DFT results

When Ta2Mo5 in R-3m is calculated with optB86b-vdW, the theoretical band gap is 0.0 eV.